compound	space group	method	result
FeO7S	P-1, #2	r2SCAN+rVV10	mean Fe Bader volume 7.2 Å3; mean S Bader volume 3.6 Å3; mean O Bader volume 15.1 Å3
ScAcK2Te4	P2/m, #10	r2SCAN meta-GGA	r2SCAN gap without SOC 1.48 eV